Calculated properties

We ran r²SCAN on oxygen vacancy in Pt(111)/a-HfO2/Pt(111) stack (3-fold Hf-coordinated site in a-HfO2, 3.5 Å from the electrode's outermost plane at interface 1, 9.9×10¹³ cm⁻²) (remark: one site in one model; includes another atom's leaving its site; not checked against measurements) and found that its ΔEf at the gate-electrode Fermi level, O2 molecules as reference is 1.61 eV and its reaction energy for O scavenging from this site by the electrode, interstitial incorporation in its interior (negative = exothermic) is 2.63 eV.

When the intermediate of the GeH2(SiH3)-SiH3 + NH3 reaction (SiGe cluster model, Ge–Si cleavage, in water) (3 further explicit waters, etchant at 1 mol/L, direct path with no adduct; at this point: with the bond broken and a new group on the center) is calculated with ωB97M-V/SMD//B3LYP-D4, the intrinsic atomic orbital (IAO) charge on the Ge center is 0.57 e, the intrinsic atomic orbital (IAO) charge of the departing silicon is -0.29 e and the Wiberg bond order (WBO) of the new germanium–nitrogen bond is 0.68.

We ran PBEsol on HSE06 geometries on a native N interstitial paired with a B-on-Ga substitution in gallium nitride (charge 0, spin 1/2, about Cs symmetry, nucleus: Ga with 4 N at 1.94 to 1.97 Å, 4.28 Å from the atom with the most spin, mean of 2 alike) (remark: the isotropic part lacks core polarization) and found that its A_iso(⁶⁹Ga) is 20.7 MHz and its ⁶⁹Ga anisotropic hyperfine parameter b (A∥ = a + 2b) is 1.99 MHz.

When *Al(CH3)3 → *Al(CH3)2 + *CH3 on Ru(0001) (CH3 precoverage 5.9 nm⁻²) (simulation cell of 1.02 nm² in the surface plane) is calculated with RPBE//rev-vdW-DF2 (remark: the layer rearranges into a higher form than its reference, and a lower one may exist), the apparent activation energy relative to the gas-phase reactant is 0.91 eV.